DFT results

## Sn2Ge2Te5Se3 [P1, No. 1]
PBEsol results
energy of formation: -0.08 eV/atom